Calculations on the band of the rock of CH2 bonded to two C (mixed with the C-C stretch of CH2 bonded to two C; the 3rd highest in wavenumber of 5 such; one mode per cell) at the reacting site after the step O-H* + Ir(EtCp)(cod) → O-Ir(cod)* + EtCpH (cod = 1,5-cyclooctadiene) on α-cristobalite SiO2(101) surface with 4.9 single silanol groups per nm² (1.6 nm² surface cell) with DFT-PBEsol (remark: such values missed their lab check in r2SCAN+rVV10; another conformer than in r2SCAN+rVV10; the product may have lower forms) yield a harmonic wavenumber of 796 cm-1.